DFT results

Formula & Symmetry & Theory & Result \\
\hline
Ti2NbZnN & P4/mmm & r2SCAN & electrons per atom (filled shells, N 2p) 4.1; band centre from the Fermi level (filled shells, N 2p) -5.81 eV \\
tetragonal In1 Pt1 Ru1 Zr1 & No. 119 & r2SCAN & electrons per atom (filled shells, Zr 4d) 2.9; band centre from the Fermi level (filled shells, Zr 4d) -2.99 eV; electrons per atom (filled shells, Ru 4d) 7.5; band centre from the Fermi level (filled shells, Ru 4d) -2.00 eV; electrons per atom (filled shells, Pt 5d) 8.9; band centre from the Fermi level (filled shells, Pt 5d) -4.02 eV \\
cubic As1 Ba1 Rh1 & No. 198 & r2SCAN+rVV10 & electrons per atom (filled shells, As 4p) 4.0; band centre from the Fermi level (filled shells, As 4p) -3.33 eV \\
rhombohedral Ag4 Cu1 S2 & No. 166 & r2SCAN & electrons per atom (filled shells, Cu 3d) 9.7; band centre from the Fermi level (filled shells, Cu 3d) -3.49 eV; electrons per atom (filled shells, Ag 4d) 9.8; band centre from the Fermi level (filled shells, Ag 4d) -4.80 eV; electrons per atom (filled shells, S 3p) 4.9; band centre from the Fermi level (filled shells, S 3p) -4.07 eV \\